gamma-Co2SiO4: theory against experiment

### Bulk modulus
| source | value | notes |
|---|---|---|
| r2SCAN+U | 212 GPa | calculated |
| expt. | 210 GPa | γ (spinel), isothermal |